Simulation summary

* U2TcC2 (space group I4/mmm, No. 139): r2SCAN calculated energy gap 0.00 eV
* BaGa2F8 (space group P4/mmm): r²SCAN+rVV10 formation energy from the elements -3.25 eV per atom
* V3Mo2GaC4 (space group P63/mmc): r2SCAN magnetic moment 0.00 Bohr magnetons per atom
* RbAg2EuTe4 (space group P4mm): r²SCAN+rVV10 volume per atom 29.8 A^3/atom
* MoSBr (space group F-43m, No. 216): r²SCAN with spin-orbit coupling valence-band-edge spin splitting calculated with r²SCAN 106 meV, CBM spin splitting (r2SCAN) 0.000 meV, Rashba coupling strength α_R at the bottom of the conduction band in r2SCAN 0.00 eV Å, ΔE_valley (VBM, r2SCAN) 106 meV
* AgInSn2S6 (space group C2/m, No. 12): r2SCAN static dielectric constant ε_0 15.7
* KZn4SbAs2 (space group R-3m, No. 166): PBE calculated energy gap 0.00 eV
* K2NiF4-type Sr2TiO4: HSE06 calculated minimum direct band gap 3.72 eV
* La3Pt3Bi4 (space group I-43d, No. 220): r²SCAN+rVV10 volume per atom 26.3 A^3/atom
* villiaumite (NaF): PBE calculated density 2.68 g/cm3, decomposition energy (negative if stable) -1417 meV per atom, cohesive energy per atom 3.83 eV per atom; vs lab value: density 2.805 g/cm³ (single crystal, 298 K), cohesive energy 761 kJ/mol (heats of formation)
* AsS3 (space group C2, No. 5): r²SCAN+D4 volume per atom 26.4 A^3/atom
* VMnIrGa (space group Imm2, No. 44): r2SCAN magnetic moment 0.00 Bohr magnetons per atom